First-principles data

## monoclinic HfO2 (P21/c), Ca on Hf's site next to Ti on Hf's site, charge -1, spin 1/2, about C1 symmetry, nucleus: Hf with 7 O at 2.04 to 2.21 Å, 2.17 Å from the atom with the most spin
r2SCAN on HSE06 geometries results
remark: this charge is never the stable one
spin-up minus spin-down electron count in the atom's Voronoi cell: -0.006 electrons